LAK predicts that LaCoSi3 (space group I4mm, No. 107) has a DOS within ~0.2 eV of EF of 0.362 states/eV per atom. DFT (LDA) gives Ba2CaNbS6 (space group C2/m, No. 12) a DOS within ~0.2 eV of EF of 0.816 states/eV per atom. DFT (LDA) predicts that RhAl3 (space group Cmcm, No. 63) has a DOS within ~0.2 eV of EF of 0.366 states/eV per atom. OFR2 gives HfNbN2 (space group P-3m1) a DOS within ~0.2 eV of EF of 0.269 states/eV per atom. LDA+SOC predicts that titanium arsenide (space group P-6m2, No. 187) has a DOS within ~0.2 eV of EF of 1.185 states/eV per atom, a largest on-site spin moment of 0.410 μ_B and a maximum on-site orbital magnetic moment (absolute value) of 0.013 μ_B. HISS+SOC predicts that Mg2AuAg (space group P4/mmm, No. 123) has a DOS within ~0.2 eV of EF of 0.245 states/eV per atom and a Fermi-surface average of vF of 12.79 10⁵ m/s. DFT-PBEsol predicts that Mg2Sc6NO (space group Fm-3m, No. 225) (remark: doubtful: the average over energy may be far from the value at the Fermi level itself, and can even change the other way) has a DOS within ~0.2 eV of EF of 0.803 states/eV per atom. DFT-r2SCAN gives Au3Cu (space group Pm-3m, No. 221) (remark: doubtful: the k-mesh, or the interpolation on it, may be too coarse) a DOS within ~0.2 eV of EF of 0.319 states/eV per atom and a Fermi-surface average of vF of 8.980 10⁵ m/s. LDA (VWN) gives MgAg2Cu (space group I4/mmm, No. 139) (biaxial ε∥ = -1.2%, (110) plane) a DOS within ~0.2 eV of EF of 0.296 states/eV per atom and a Fermi-surface average of vF of 12.07 10⁵ m/s. optB88-vdW gives YMo2B6 (space group P6/mmm, No. 191) a DOS within ~0.2 eV of EF of 0.473 states/eV per atom. WC predicts that ordered Ta0.75Nb0.25 (space group Cmcm, No. 63) has a DOS within ~0.2 eV of EF of 1.353 states/eV per atom. DFT-r2SCAN gives NbAgAu (space group P63/mmc, No. 194) a DOS within ~0.2 eV of EF of 0.256 states/eV per atom.